Formula & Symmetry & System & Functional & Remark & Result \\
\hline
calcium iridium zinc silicide (Ca$_2$Ir$_4$ZnSi$_3$) & P-4m2 & keeping the Ca$_2$Ir$_4$ZnGe$_3$ lattice & BLYP & - & DOS within ~0.2 eV of E$_F$ 0.339 states/eV per atom \\
MoIrCo & P21/m & - & AM05 & doubtful: it includes the strain energy of another functional's geometry & ΔH$_f$ -0.19 eV per atom \\
Co2CuIn2 & I4/mmm & - & r2SCAN & - & calculated bandgap 0.00 eV \\
La$_2$OSeF$_2$ & R-3m & at 12 GPa & r2SCAN & - & volume 16.7 Å3/atom \\
strontium calcium phosphide (SrCaP$_4$) & C2 & - & vdW-DF3-opt1 & - & calculated bandgap 0.00 eV \\
TiVS2Se2 & P-3m1 & - & LDA & doubtful & bulk modulus K 54 GPa \\
Pb4Ge3Sn & Cmm2 & +2% biaxial strain in the (100) plane & HSE06 & - & calculated bandgap 0.00 eV \\
Hf6CuGa2 & P-62m & at 8 GPa & CHGNet 0.3.0 (machine-learned potential) & - & volume 18.3 Å3/atom \\
sodium tantalum selenide (Na$_3$TaSe$_4$) & I-42m & - & HSE06 & - & calculated bandgap 3.14 eV \\
CrAs$_3$Se$_6$S$_2$ & C2/m & - & vdW-DF2 & - & calculated bandgap 0.00 eV \\
indium aluminum antimonide (InAlSb$_2$) & R3m & (0001) biaxial strain, ε = -1% & PET-OMAD-S (machine-learned potential) & - & volume 31.3 Å3/atom \\
yttrium bismuth oxide (Y$_2$BiO$_2$) & I4/mmm & uniaxial ε_[100] = +3.6%, ε$_⊥$ = 0 & r2SCAN & doubtful & strain energy 9.932 meV/atom \\